{"compound": "PbSnAt4", "space_group": "P2/m", "method": "r2SCAN shifted to the HSE06 gap + SOC", "principal index of refraction at λ = 589 nm with vibration direction 14° from c": 3.81, "refractive index n_b at 589 nm": 3.95, "index of refraction at 589 nm along a principal axis tilted 14° from a": 3.74}
{"compound": "CsCdVCl6", "space_group": "C2", "method": "r2SCAN+U+rVV10 shifted to the HSE06 gap", "principal index of refraction at λ = 589 nm with vibration direction 18° from c": 1.71, "index of refraction at 589 nm along a principal axis tilted 18° from a": 1.73, "refractive index n_b at 589 nm": 1.74}
{"compound": "La2N2Se", "space_group": "C2/c", "method": "r2SCAN shifted to the HSE06 gap", "refractive index at 589 nm nearly normal to the bc plane": 3.02, "refractive index n_b at 589 nm": 3.24, "principal index of refraction at λ = 589 nm with vibration direction 9° from c": 3.24}
{"compound": "Fe6OF11", "space_group": "Cm", "method": "r2SCAN+U shifted to the HSE06 gap", "refractive index n_b at 589 nm": 1.62, "principal index of refraction at λ = 589 nm with vibration direction 8° from c": 1.64, "refractive index at 589 nm nearly normal to the bc plane": 1.79}
{"compound": "Ca7H12I2", "space_group": "P-6", "method": "r2SCAN shifted to the HSE06 gap", "RI at 589 nm (polarization ⊥ c)": 2.16, "refractive index for 589 nm light polarised parallel to the c-axis": 2.12}
{"compound": "KAcO2", "space_group": "R-3m", "method": "r2SCAN shifted to the HSE06 gap", "RI at 589 nm (polarization ⊥ c)": 1.88, "refractive index for 589 nm light polarised parallel to the c-axis": 1.80}
{"compound": "CeOSe", "space_group": "P4/nmm", "method": "r2SCAN shifted to the HSE06 gap", "RI at 589 nm (polarization ⊥ c)": 2.54, "refractive index for 589 nm light polarised parallel to the c-axis": 2.74}
{"compound": "C14H14BrNO2", "space_group": "Cc", "method": "r2SCAN+rVV10 shifted to the HSE06 gap", "principal index of refraction at λ = 589 nm with vibration direction 47° from c": 1.61, "refractive index n_b at 589 nm": 1.74, "index of refraction at 589 nm along a principal axis tilted 33° from a": 1.85}